Computed values

- NH4RbSO4 (space group Pnma): r2SCAN absolute value of the nuclear quadrupole coupling constant of nitrogen 0.358 MHz, highest-frequency N NQR line 0.330 MHz, sulfur electric field gradient (Vzz) -0.73 ×10²¹ V/m², ηQ(S) 0.74, absolute value of the nuclear quadrupole coupling constant of sulfur 1.22 MHz, highest-frequency S NQR line 0.665 MHz
- ZrPd5Sb (space group P4/mmm): r2SCAN ε2 at 0.5 eV excluding the intraband (Drude) term 29, ε2 at 0.75 eV excluding the intraband (Drude) term 57, ε2 at 1 eV excluding the intraband (Drude) term 33, ε2 at 1.25 eV excluding the intraband (Drude) term 25, ε2 at 1.5 eV excluding the intraband (Drude) term 31, ε2 at 2 eV excluding the intraband (Drude) term 33
- tetragonal thallium indium bromide Tl3InBr6 (space group No. 84): r2SCAN+rVV10 6s-projected electron count per Tl site in the occupied bands 1.9, occupied Tl 6s band center relative to the valence band maximum -3.29 eV, 6p-projected electron count per Tl site in the occupied bands 0.8, 5s-projected electron count per In site in the occupied bands 0.9, occupied In 5s band center relative to the valence band maximum -5.79 eV, 5p-projected electron count per In site in the occupied bands 1.5
- Y2RuInC (space group P4/mmm): r2SCAN bare intraband plasma frequency ħω_p 4.24 eV, minimum principal-axis bare plasma energy ħω_p,min 3.92 eV, lowest plasmon excitation energy 14.68 eV, solar absorptance at zero transmittance 46 %, luminous transmittance T_lum for a 10 nm thin film 24 %, spectral width of the hyperbolic regime 0.00 eV